First-principles data

Q: What does PBE0-D3(BJ)//ωB97X-D3(BJ) give for the gas-phase dissociation Mo(CO)2(CNMe) → Mo(CO)2 + CNMe (CNMe: methyl isocyanide) (remark: not checked against measurements; a ground state's spin is unsure)?
A: The bond dissociation energy D_0 is 2.63 eV.

Q: What does r2SCAN on r2SCAN+rVV10 geometries give for an N atom (bonded to H and 2 C, and to Al of the surface) of intact adsorbed HNEt2 on bare NiAl(110) (coverage 1.08 per nm²)?
A: The Bader effective charge of nitrogen in the ground state is -1.31 e, the final-state Bader charge of N, including the core-hole charge is -1.29 e and the screening electrons gained by the adsorbate with the core hole (Bader count, which overstates charge transfer) is 0.34.

Task: estimate the r2SCAN+rVV10 result for BuSH adsorbed on 4H-SiC(0001), with one OH on each top Si atom (coverage 1.02 per nm², intact) (remark: an idealized termination).
Answer: min. d(H···O), H-bond with the adsorbed molecule's S-H as the donor 2.25 Å

Q: What does PBE0-D3(BJ)//ωB97X-D3(BJ) give for gaseous Ni(CO)(N2) (name: carbonyl(dinitrogen)nickel) (remark: not checked against measurements; the double hybrid and the other functionals disagree)?
A: The vertical ionisation energy (VIE) is 7.48 eV, the adiabatic ionization energy is 7.32 eV, the vertical first electron affinity is 0.33 eV, the AEA is 0.54 eV and the E(neutral) − E(anion) at the anion's equilibrium geometry is 0.69 eV.

Q: What does transition-state theory on rev-vdW-DF2//r2SCAN+rVV10 give for the reaction SiH4(g) → SiH3* + H* (dissociative adsorption) at the two atoms of one dimer (bare Si and bare Si) on clean silicon (001) 2×1 surface with one gallium atom in the nearest like top-layer site not bonded to the site (slab model with a 2.36 nm² lateral cell) (remark: r2SCAN+rVV10 missed its lab check on barriers)?
A: The log₁₀ of the rate of crossing the barrier from the gas, per free site, in s⁻¹, at p = 1 Torr and T = 400 °C is 2.3, the log₁₀ of the rate of crossing the barrier from the gas, per free site, in s⁻¹, at p = 1 Torr and T = 600 °C is 2.4, the log₁₀ of the rate of crossing the barrier from the gas, per free site, in s⁻¹, at p = 1 Torr and T = 800 °C is 2.6, the log₁₀ of the rate of crossing the barrier from the gas, per free site, in s⁻¹, at p = 1 Torr and T = 1000 °C is 2.7, the log10 of the surface reaction rate constant in s⁻¹, starting from the adsorbed state, at 400 °C is 9.2 and the log10 of the surface reaction rate constant in s⁻¹, starting from the adsorbed state, at 600 °C is 9.9.

Q: What does harmonic transition-state theory on r2SCAN+rVV10//rev-vdW-DF2 give for O–Si bond cleavage in adsorbed SiO on Mo(110), leaving O* and Si* (remark: the same calculation in rev-vdW-DF2 missed its lab check on barriers)?
A: The log10(k_1/s⁻¹), forward step, T = 200 °C is 11.8, the log10(k_1/s⁻¹), forward step, T = 300 °C is 12.0, the log10(k_1/s⁻¹), forward step, T = 400 °C is 12.1, the base-10 logarithm of the per-site reverse rate constant in s⁻¹ at 300 °C and unit coverages is 2.8 and the base-10 logarithm of the reactive sticking coefficient at 300 °C is 0.0.

Task: estimate the HSE06 result for O_i in amorphous InGaZnO4 with a low mass density of 5.24 g/cm³ (site forming a peroxide in charge state 0, one O bonded to Ga (1.89 Å) and Zn (2.11 Å), the other to Ga (1.93 Å) and Zn (2.18 Å)) (remark: a learned potential made the glass; not checked against measurements, and a related check on crystals missed; a single hole may be bound too weakly; one site in one model; a lower form of another sort isn't counted).
Answer: (0/-) level's depth below the conduction band minimum 0.25 eV, (-/2-) level's depth below the conduction band minimum 1.92 eV, (0/-) level relative to the valence band maximum 2.23 eV and (-/2-) level relative to the valence band maximum 0.56 eV

Task: estimate the r2SCAN ΔSCF result for nitrogen-site antimony in β-silicon nitride (charge +2, on the N site with 3 Si at 1.73 Å, atom: Sb with 5 N at 2.33 to 3.00 Å and 3 Si at 2.36 Å, part of the defect) (remark: such values missed their lab check, which had only other elements).
Answer: Sb 3d core-level binding energy shift relative to substitutional Sb on the Si site in charge state +1 -1.92 eV, Sb 3d BE shift due to initial-state effects, relative to the Sb-on-Si defect at q = +1 -1.59 eV and final-state component of the Sb 3d CLS (vs. Sb_Si with q = +1) -0.33 eV

Q: What does HSE06 (relaxed in HSE06) give for nitrogen substituting for oxygen in amorphous gallium zinc oxide with Ga:Zn = 1:1 (O site, d(O–Ga) = 1.92, 1.96 Å and d(O–Zn) = 2.00, 2.21 Å in the pristine structure) (remark: a learned potential made the glass; not checked against measurements, and a related check on crystals missed; one site in one model)?
A: The (+/0) level's depth below the conduction band minimum is 1.97 eV, the (0/-) level's depth below the conduction band minimum is 1.73 eV, the (+/-) level relative to the valence band maximum is 1.10 eV, the (+/0) level relative to the valence band maximum is 0.98 eV and the (0/-) level relative to the valence band maximum is 1.22 eV.

Q: What does transition-state theory on HSE06-D3(BJ)//r2SCAN+rVV10 give for the reaction O-H* + Ru(EtCp)2 → O-Ru(EtCp)* + EtCpH (Ru(EtCp)2 = bis(ethylcyclopentadienyl)ruthenium) at a full inhibitor layer of butanoic acid (bound by nPrCOOH + OH* → C4H7O2* + H2O; 3.4 per nm²) on amorphous SiO2 with 4.1 OH per nm² (1.45 nm² cell, gas at 10 Pa) (remark: not checked against measurements; a higher saddle may lie on the way; one patch of a glass that a learned potential made; the slab has a lower form; with estimated vibrations)?
A: The Arrhenius activation energy for reaction from the adsorbed state (250 °C) is 4.49 eV, the lg(k/s⁻¹) for the reaction starting from the adsorbed state, 250 °C is -32.2, the log10 of the rate constant of the reverse reaction in s⁻¹ at 250 °C is -0.7 and the log10 of the probability of reaction per gas-surface collision at 250 °C is -42.8.

Task: estimate the r2SCAN-D4/SMD//B3LYP-D4 result for the cleavage of the Si–Cl bond in Si(SiH3)3–Cl (a cluster model of halogen-etched silicon) by HF in aqueous solution (associative attack at 1 molar etchant, with 3 more water molecules included explicitly) (remark: this method missed its lab check).
Answer: Gibbs energy change ΔG for forming the prereaction complex from the separated reactants at 25 °C 28.4 kJ mol⁻¹, relative Gibbs energy of TS1 (Si-F formation, 25 °C, separated reactants taken as zero) 31.7 kJ mol⁻¹, relative Gibbs energy of the intermediate adduct (25 °C, separated reactants taken as zero) 18.6 kJ mol⁻¹ and ΔG_PC relative to isolated reactants (T = 25 °C) -4.3 kJ mol⁻¹

Q: What does RPBE//rev-vdW-DF2 give for the reaction MoOCl4* → MoOCl3* + Cl* on Si-terminated Mo5Si3(110) (remark: this method puts whole depositions too far uphill; a bond is so stretched that an adsorbate may be little more than its pieces)?
A: The reaction energy relative to isolated adsorbed species, without coadsorbate interactions is -1.22 eV.

Task: estimate the HSE06 result for self-trapped holes (peroxide, charge state +2) in amorphous In-Ga-O (In:Ga = 2:1) (on atoms within a few Å of an O site at the VBM, initially bonded to Ga (1.81 Å), In (2.08 Å) and In (2.14 Å), E_F at the CBM, relative to the pristine film) (remark: a learned potential made the glass; not checked against measurements, and a related check on crystals missed; one site in one model).
Answer: charged-state formation energy (q = +2) 2.25 eV

Task: estimate the PBEsol result for a 2-atom In nanocluster on the Si(100)-(2×1) surface whose dimer atoms are each terminated by one H (most stable structure located, not reacted with the substrate) (remark: the same calculation in r2SCAN+rVV10 missed its lab check; rests on an intact structure that is metastable against reacting with the surface; the flat form isn't level).
Answer: E_b/n relative to isolated adatoms (positive = attractive) 0.09 eV, energy required to detach a single atom from the cluster onto the bare surface as an isolated adatom 0.18 eV and per-atom atomization energy of the supported cluster, to free atoms and the bare surface 1.54 eV

Task: estimate the r2SCAN ΔSCF result for an O atom (neighbours Zn at 1.91 Å (which has 4 O), Zn at 1.98 Å (4 O), In at 2.20 Å (5 O), In at 2.39 Å (6 O); 2.67 Å from the defect) at an O vacancy (charge +2; the missing O was bonded to 3 In and 1 Zn; nearest metals In at 2.2 Å, In at 2.6 Å, Zn at 2.7 Å, In at 2.7 Å and In at 3.3 Å) in amorphous indium gallium zinc oxide with an atomic ratio of In:Ga:Zn = 2:1:1 (remark: not checked against measurements; a learned potential made the glass; includes a lasting rearrangement of the glass; without the cell's charged background, about 0.2 eV higher per unit of positive charge).
Answer: O 1s chemical shift in binding energy, referenced to the average of all O sites in the defect-free film 0.32 eV

Q: What does PBEsol on r2SCAN geometries give for an excess Rh atom in non-crystalline Ta75Si25 (inserted into the largest voids, then relaxed, average over sites) (remark: the same calculation in r2SCAN missed its lab check; a learned potential made the glass; single hops understate the barrier to diffusion)?
A: The activation energy of the lowest-barrier elementary jump is 1.08 eV and the saddle-point solution energy of the lowest-barrier hop vs. bulk Rh is 0.95 eV.

Q: What does ωB97X-D3(BJ) give for gaseous GaMe2(CH2tBu)⁻ (doublet, anion of: dimethyl(neopentyl)gallium) (remark: the ion is at best metastable)?
A: The zero-point energy is 5.954 eV.

Q: What does rev-vdW-DF2//r2SCAN+rVV10 give for the etch step CF4(g) → CF3 (on 1 Ru) + F (on 3 Ru) (CF4 breaking its C-F bond) on bare Ru(0001) (1.01 nm² cell) (remark: not checked against measurements)?
A: The energy barrier from the adsorbed state is 1.57 eV, the transition-state energy relative to the separated reactants is 1.45 eV, the barrier height for the reverse reaction is 2.21 eV and the overall barrier height, max(E_j − E_i) for state j after state i is 1.57 eV.

Q: What does RPBE on r2SCAN geometries give for Ni migration by the vacancy mechanism in TaN (space group P-6m2) (on N's site, paired with a vacancy of N, rich limits set by the pure elements or spontaneous vacancies, ignoring other compounds) (remark: the same calculation in r2SCAN missed its lab check; may not be converged with the cell's size; diffusion in real samples may be far faster)?
A: The diffusion activation energy at the equilibrium vacancy concentration under Ta-rich conditions is 4.14 eV and the diffusion activation energy at the equilibrium vacancy concentration under N-rich conditions is 6.03 eV.

Q: What does r2SCAN ΔSCF on HSE06 geometries give for the mean line of the regular Ga atoms inside the GaN in a stack of pseudomorphic Al0.25Ga0.75N layer on a GaN(0001) substrate (remark: one small model of the interface; the alloy is an ordered stand-in)?
A: The Ga 2p core-electron binding energy shift (ΔCEBE) from gas-phase GaCl3 (vacuum-level reference) to the solid (GaN VBM reference) is -10.56 eV.

Task: estimate the PBE0-D3(BJ)//ωB97X-D3(BJ) result for the gas-phase dissociation GaH2(SiMe3) → GaH2 + SiMe3 (remark: not checked against measurements).
Answer: bond dissociation energy D_0 2.86 eV

Q: What does PBE0-D3(BJ)//ωB97X-D3(BJ) give for PCl(g) + e⁻ → P⁻(g) + Cl(g) (remark: not checked against measurements)?
A: The thermodynamic threshold energy at 0 K is 2.71 eV.

Task: estimate the r2SCAN result for P on O's site in bixbyite In2O3 (space group Ia-3) (net spin 1 μB at charge +4 and 0 μB at charge +3) (remark: it has rearranged away from the named sites; one charge is never the lowest (negative U); such values missed their lab check).
Answer: Franck–Condon relaxation energy in charge state +4 after a vertical transition from charge state +3 0.79 eV, Huang–Rhys factor for lattice relaxation after the charge-state change +3 → +4, evaluated in charge state +4 40, effective phonon energy ħΩ in charge state +4, along the +4/+3 configuration coordinate 16 meV, Franck–Condon relaxation energy in charge state +3 after a vertical transition from charge state +4 0.64 eV, Huang–Rhys factor for lattice relaxation after the charge-state change +4 → +3, evaluated in charge state +3 29 and effective phonon energy ħΩ in charge state +3, along the +4/+3 configuration coordinate 16 meV

Task: estimate the rev-vdW-DF2 on r2SCAN+rVV10 geometries result for one Xe atom in C96H54 model of a-C:H at 36 at% H (diffusion bottleneck in a single cell, its center 1.63 Å from the closest atom of the guest-free glass, closest contact d(Xe–H) = 2.22 Å) (remark: not checked against measurements; the glass is a bond-switching model).
Answer: E_a for permeation (highest transition state on the easiest route through the glass vs. the free gas) 3.64 eV and bottleneck energy of the easiest diffusion path through the glass, relative to the most stable site 4.07 eV